Calculated properties

Q: What does r²SCAN give for a Ga atom (bonded to 5 O at 1.84 to 2.27 Å) in a-InGaZnO (In:Ga:Zn = 1:4:1) (defect-free, quenched sample 1) (remark: such values missed their lab check; a learned potential made the glass)?
A: The ⁷¹Ga C_Q is -15.2 MHz and the asymmetry parameter of the nuclear quadrupole interaction is 0.53.

Q: What does HSE06 on r2SCAN geometries give for a Ga atom (with a share of the trapped electrons; neighbours O at 1.89, 1.91, 2.04 and 2.10 Å; nearest metal Ga at 2.45 Å; 2.42 Å from the defect) at interstitial H (charge -1; as a hydroxyl; nearest metals Ga at 2.4 Å, Zn at 2.7 Å, Ga at 2.9 Å, In at 3.1 Å and In at 3.2 Å) in a-InGaZnO (In:Ga:Zn = 1:3:2) (remark: such values missed their lab check; a learned potential made the glass; metals trap two of the electrons, and in HSE06 such forms are almost never as stable as charge +1; includes a lasting rearrangement of the glass)?
A: The ⁷¹Ga C_Q is -18.5 MHz and the asymmetry parameter of the nuclear quadrupole interaction is 0.75.

Q: What does LAK on r2SCAN geometries give for a Ga atom (bonded to 4 O; 3.75 Å from the defect) at an O vacancy holding two H (charge 0; as two H on metals; the missing O was bonded to 2 Ga and 1 Zn; nearest metals Ga at 1.9 Å, Zn at 2.1 Å, Ga at 2.2 Å, In at 3.4 Å and Ga at 3.7 Å) in reduced-density amorphous InGaZnO₄ (ρ = 5.24 g cm⁻³) (remark: such values missed their lab check; a learned potential made the glass)?
A: The ⁷¹Ga C_Q is -15.8 MHz.

Q: What does r²SCAN give for a Ga atom (bonded to 4 O; 2.96 Å from the defect) at interstitial H (charge -1; as H on metal; nearest metals Zn at 1.7 Å, Zn at 1.7 Å, Zn at 2.9 Å, Ga at 3.0 Å and Zn at 3.3 Å) in a-InGaZnO (In:Ga:Zn = 1:3:6) (remark: such values missed their lab check; a learned potential made the glass; usually not the lowest form at this charge; includes a lasting rearrangement of the glass)?
A: The ⁷¹Ga C_Q is -12.7 MHz and the asymmetry parameter of the nuclear quadrupole interaction is 0.68.

Task: estimate the LAK on r2SCAN geometries result for a Ga atom (bonded to 4 O at 1.81 to 1.89 Å) (the lower in coupling of 2 such) in amorphous Ga-Zn oxide (Ga:Zn = 1:1) (defect-free, quenched sample 1) (remark: such values missed their lab check; a learned potential made the glass).
Answer: ⁷¹Ga C_Q 12.0 MHz

Q: What does LAK on r2SCAN geometries give for a Ga atom (bonded to 4 O at 1.81 to 1.88 Å) in a-InGaZnO (In:Ga:Zn = 2:1:1) (defect-free, quenched sample 6) (remark: such values missed their lab check; a learned potential made the glass)?
A: The ⁷¹Ga C_Q is 11.7 MHz.

Task: estimate the r²SCAN result for a Ga atom (bonded to 4 O; 3.45 Å from the defect) at an O vacancy (charge +2; the missing O was bonded to 2 In and 1 Ga; nearest metals In at 2.3 Å, In at 2.4 Å, Ga at 2.6 Å, Zn at 3.4 Å and Ga at 3.5 Å) in a-InGaZnO (In:Ga:Zn = 3:1:2) (remark: such values missed their lab check; a learned potential made the glass).
Answer: ⁷¹Ga C_Q -18.2 MHz and asymmetry parameter of the nuclear quadrupole interaction 0.11

Q: What does LAK on r2SCAN geometries give for a Ga atom (bonded to 4 O; 3.07 Å from the defect) at an O vacancy (charge +2; the missing O was bonded to 3 Ga; nearest metals Ga at 2.1 Å, Ga at 2.1 Å, Ga at 2.3 Å, Ga at 2.7 Å and Ga at 3.1 Å) in Ga₂O₃ (amorphous) (remark: such values missed their lab check; a learned potential made the glass)?
A: The ⁷¹Ga C_Q is -19.5 MHz.

Q: What does HSE06 on r2SCAN geometries give for a Ga atom (bonded to 5 O; 3.70 Å from the defect) at interstitial H (charge -1; as H on metal; nearest metals In at 1.8 Å, In at 2.2 Å, Zn at 2.4 Å, In at 2.5 Å and In at 3.1 Å) in a-InGaZnO (In:Ga:Zn = 4:2:3) (remark: such values missed their lab check; a learned potential made the glass; usually not the lowest form at this charge)?
A: The ⁷¹Ga C_Q is -21.5 MHz.

Q: What does r²SCAN give for a Ga atom (bonded to 4 O at 1.83 to 1.85 Å) in a-InGaZnO (In:Ga:Zn = 2:1:2) (defect-free, quenched sample 3) (remark: such values missed their lab check; a learned potential made the glass)?
A: The ⁷¹Ga C_Q is -11.2 MHz and the asymmetry parameter of the nuclear quadrupole interaction is 0.84.

Q: What does r²SCAN give for a Ga atom (bonded to 4 O at 1.81 to 1.85 Å) in amorphous In-Ga-Zn oxide (In:Ga:Zn = 5:1:3) (defect-free, quenched sample 1) (remark: such values missed their lab check; a learned potential made the glass)?
A: The ⁷¹Ga C_Q is -12.9 MHz and the asymmetry parameter of the nuclear quadrupole interaction is 0.26.

Q: What does HSE06 on r2SCAN geometries give for a Ga atom (bonded to 4 O; 3.70 Å from the defect) at an O vacancy (charge +2; the missing O was bonded to 1 In, 1 Ga and 2 Zn; nearest metals Zn at 1.7 Å, Zn at 2.1 Å, Ga at 2.3 Å, In at 2.7 Å and Zn at 3.1 Å) in a-InGaZnO (In:Ga:Zn = 1:1:4) (remark: such values missed their lab check; a learned potential made the glass)?
A: The ⁷¹Ga C_Q is 17.4 MHz.

Task: estimate the HSE06 on r2SCAN geometries result for a Ga atom (bonded to 5 O; 3.30 Å from the defect) at interstitial H (charge -1; as H on metal; nearest metals Zn at 1.6 Å, In at 2.2 Å, Ga at 2.2 Å, Ga at 3.3 Å and Zn at 3.6 Å) in a-InGaZnO (In:Ga:Zn = 1:2:1) (remark: such values missed their lab check; a learned potential made the glass; usually not the lowest form at this charge; includes a lasting rearrangement of the glass).
Answer: ⁷¹Ga C_Q -14.7 MHz

Q: What does r²SCAN give for a Ga atom (bonded to 4 O; to 5 O without the defect; 2.18 Å from the defect) at an O vacancy holding one H (charge +1; as H on metal; the missing O was bonded to 3 Ga; nearest metals Ga at 1.8 Å, Ga at 1.8 Å, Ga at 2.2 Å, Ga at 3.5 Å and Ga at 3.9 Å) in amorphous In-Ga oxide (In:Ga = 1:5) (remark: such values missed their lab check; a learned potential made the glass; the sign means little, as η is near 1)?
A: The ⁷¹Ga C_Q is 10.6 MHz and the asymmetry parameter of the nuclear quadrupole interaction is 0.98.

Q: What does r²SCAN give for a Ga atom (bonded to 4 O; 2.37 Å from the defect) at an O vacancy holding one H (charge +1; as H on metal; the missing O was bonded to 2 Ga and 2 Zn; nearest metals Ga at 1.8 Å, Zn at 2.1 Å, Ga at 2.4 Å, Zn at 2.6 Å and Ga at 3.4 Å) in amorphous Ga-Zn oxide (Ga:Zn = 2:1) (remark: such values missed their lab check; a learned potential made the glass; the sign means little, as η is near 1)?
A: The ⁷¹Ga C_Q is -23.5 MHz and the asymmetry parameter of the nuclear quadrupole interaction is 0.97.

Task: estimate the LAK on r2SCAN geometries result for a Ga atom (bonded to 4 O; 3.24 Å from the defect) at an O vacancy holding one H (charge -1; as H on metal; the missing O was bonded to 2 Ga and 1 Zn; nearest metals Zn at 1.6 Å, Ga at 1.8 Å, Zn at 3.0 Å, Ga at 3.2 Å and Zn at 3.3 Å) in amorphous Ga-Zn mixed oxide with a molar Ga-to-Zn ratio of 1:2 (remark: such values missed their lab check; a learned potential made the glass; metals trap two of the electrons, and in HSE06 such forms are almost never as stable as charge +1).
Answer: ⁷¹Ga C_Q 23.6 MHz